Formula, System, Theory, Remark, Result
"hydroxylated α-cristobalite SiO2(101) (single silanols, 4.9 OH/nm²)", "band of the rock of CH3 bonded to N (the 3rd highest in wavenumber of 4 such; 2 modes per cell) at the reacting site after the step Hf-O-H* + SiH(NMe2)3 → Hf-O-SiH(NMe2)2* + HNMe2 (earlier: HfCl4 binds at O-H and loses Cl as HCl, then H2O replaces the grafted group's Cl with OH, releasing HCl (three times)), 1.6 nm² cell", r2SCAN+rVV10, such values missed their lab check in r2SCAN+rVV10; the product may have lower forms, intensity-weighted ⟨ν̃_harm⟩ 1170 cm^-1; harmonic frequency of the deuterated isotopologue (D replacing H) 939 cm^-1
cubic yttrium sesquioxide, "O self-interstitial adjacent to Hf on the Y site, charge -2, C1 symmetry, local vibrational mode: the 3rd highest of 3, mostly of atoms other than the defect's O", RPBE at r2SCAN's lattice, "its lab check passed, but had no case like this; may lie within the host's longitudinal optical band", harmonic vibrational wavenumber 620 cm^-1
H-terminated Si(100)-(2×1) (one H per dimer atom), "band of the skeletal bend at CH bonded to two C and Hf (mixed with the antisymmetric Hf-C stretch of CH bonded to two C and Hf; skeletal bend at C bonded to three C and Hf; the 3rd highest in wavenumber of 3 such; one mode per cell) at the reacting site after the step Si-H* + Hf(MeCp)2Me(OMe) → Si-Hf(MeCp)2(OMe)* + CH4, 1.2 nm² cell", r2SCAN+rVV10, the product may have lower forms, ω_harm 372 cm^-1; harmonic frequency of the deuterated isotopologue (D replacing H) 346 cm^-1
β-Si3N4(0001) with NH2 and NH coverages of 6.0 and 6.0 nm⁻², "band of the scissor of NH2 bonded to Hf and Si (mixed with the scissor of NH2 bonded to Hf; scissor of NH2 bonded to Si; 2 modes per cell) at the reacting site after the step N-HfCl(NH2)2* + NH3 → N-Hf(NH2)3* + HCl (earlier: HfCl4 binds at N-H and loses Cl as HCl, then NH3 replaces the grafted group's Cl with NH2, releasing HCl (twice)), 1.5 nm² cell", r2SCAN+rVV10, such values missed their lab check in r2SCAN+rVV10; the product may have lower forms, intensity-weighted ⟨ν̃_harm⟩ 1572 cm^-1; harmonic frequency of the deuterated isotopologue (D replacing H) 1164 cm^-1